Calculated properties

* ordered GaAs₀.₇₅Sb₀.₂₅ (Cm), Te_Sb defect (site 2 of 2), sublattice concentration 1/6: MS-PBEl (remark: doubtful: it includes the strain energy of another functional's geometry) substitution energy 0.20 eV
* ZrS₂ (R3̄m), sheet, 3 monolayers: vdW-DF3-opt1 calculated E_gap 0.80 eV [experiment: ZrS2 (P-3m1): band gap 1.68 eV (n-type)]
* Ta₄VMoC₄ (P1̄), W_Ta defect (site 2 of 2), sublattice concentration 1/12: DFT-HSE06 (remark: doubtful: the cell isn't fully relaxed) substitution energy 1.20 eV
* SrPd2Au4 (I4/mmm): r²SCAN+SOC DOS within ~0.4 eV of E_F 0.345 states/eV per atom